DD-PBE0 on HSE06 geometries run on monoclinic HfO2 (space group P21/c), C on O's site next to N on O's site, charge +2, spin 1/2, on the O site with 3 Hf at a mean 2.08 Å and the O site with 3 Hf at a mean 2.08 Å, about C1 symmetry, nucleus: N with 1 C at 1.24 Å and 3 Hf at 2.25 to 2.63 Å, part of the defect, 1.24 Å from the atom with the most spin finished: isotropic part of the nitrogen-14 hyperfine tensor = 0.27 MHz, ¹⁴N anisotropic hyperfine constant b (A∥ = a + 2b) = 10.8 MHz, ¹⁴N quadrupole coupling constant e²qQ/h = 2.15 MHz, atomic spin population (Voronoi partitioning) = 0.216 electrons
r2SCAN-D4//ωB97X-D3(BJ) run on dissociative ionization of gaseous Mo(C4H6)(CO) to Mo(C4H6)⁺ + CO + 2e⁻ by electron impact, ligand: butadiene (remark: not checked against measurements) finished: thermochemical reaction threshold ΔE(0 K) = 8.10 eV